Simulation summary

formula  symmetry  theory  remark  formation energy [eV per atom]
N3NbTi2  Pmmn, orthorhombic  r²SCAN  -  -1.71
AuBiClN  R3m, rhombohedral  MACE-MPA-0 (machine-learned potential)  doubtful: it includes the strain energy of another functional's geometry  0.40
Ge2N4Sn  P2_1/m, monoclinic  PBE+rVV10L  doubtful: it includes the strain energy of another functional's geometry  0.04
InN3Sc2  C2/m, monoclinic  LDA  doubtful: it includes the strain energy of another functional's geometry  -1.55
InGa3S4  P3m1  PBE+D3(BJ)  -  -0.67
CrSi6Ta2  C222, orthorhombic  GGA-PBEsol  -  -0.48
LiAg2Ge  Fm-3m  GGA-PBEsol  -  -0.18
Br8Ge3Sn  P-6m2, hexagonal  LDA  -  -0.76
AlP2N3  C2/m  rev-vdW-DF2  -  -0.26
CaCuO4Pb  I4mm, tetragonal  GGA-PBEsol  -  -1.38
ZnSiN2  P3m1  GGA-PBE  doubtful  -0.45
RuVO3  R3c  PBE+rVV10L  not the ground state; doubtful: it includes the strain energy of another functional's geometry  -1.65